Computed values

Task: estimate the DFT-PBEsol result for the (010) surface of monoclinic InAlO3 [Cc, no. 9] (12.1 Å thick layer).
Answer: average nearest-neighbour interatomic distance 1.813 Å, vertical distance between the film's topmost and bottommost nuclei 11.21 Å and shortest nearest-neighbor distance 1.705 Å

Q: What does MACE-MPA-0+D3(BJ) (machine-learned potential) give for GeSiO4 [Cmmm]?
A: The arithmetic mean of the Voigt and Reuss shear moduli is 171.2 GPa, the Hill-averaged Young's modulus is 420.7 GPa, the ν_H is 0.229, the polycrystalline longitudinal sound velocity is 9.650 km s⁻¹, the transverse sound velocity v_t of the polycrystalline aggregate is 5.724 km s⁻¹ and the θ_D^el is 916.9 K.

Task: estimate the DFT-PBE result for a 2D sheet of Mo4SeS3Te4.
Answer: formation energy from the elements -0.50 eV/atom

Q: What does DFT-PBEsol give for a neutral oxygen monovacancy (site 2 of 4) in orthorhombic Mg5ZnO6 [Cmmm, no. 65] (24 atoms per supercell, pure elements as reference)?
A: The E_f is 6.88 eV.

Q: What does DFT-PBE give for the (100) surface of monoclinic RuCoSi2 [P21, no. 4] (4.6 Å thick layer)?
A: The average nearest-neighbour interatomic distance is 2.327 Å, the vertical distance between the film's topmost and bottommost nuclei is 3.356 Å and the shortest nearest-neighbor distance is 2.316 Å.

Q: What does DFT (r2SCAN) give for a neutral germanium monovacancy (site 3 of 3) in monoclinic Ge3Si5 [Cm, no. 8] (supercell of 32 atoms, under germanium-rich conditions) (remark: doubtful: it includes the strain energy of another functional's geometry)?
A: The E_f is 4.12 eV.

Task: estimate the LAK result for a neutral tin monovacancy in monoclinic SnSi2O6 [C2/c, no. 15] (36 atoms per supercell, pure elements as reference) (remark: doubtful: it includes the strain energy of another functional's geometry).
Answer: E_f 13.14 eV

Q: What does DFT-PBEsol give for trigonal Na2TeO3 [P-3, no. 147]?
A: The CBM effective mass is 1.10 mₑ.

Task: estimate the DFT (r2SCAN) result for the (11-20) surface of rhombohedral Sc3InN4 [R-3m, no. 166] (4.8 Å thick layer) (remark: doubtful: it includes the strain energy of another functional's geometry).
Answer: specific surface energy 2.89 J m⁻²

Task: estimate the DFT (LDA) result for a sheet of InGaS2 [R3m] (2 layers) (remark: doubtful).
Answer: ionisation energy 6.43 eV

Q: What does DFT-PBEsol give for Zn2Ti3O8 [R-3m]?
A: The V/N is 11.1 Å^3/atom.

Q: What does DFT-PBE give for Ti3CN2 [P-3m1]?
A: The cell length a is 3.025 Å, the cell length c is 7.412 Å, the mass density is 5.192 g/cm^3, the average nearest-neighbour interatomic distance is 2.128 Å and the shortest nearest-neighbor distance is 2.123 Å.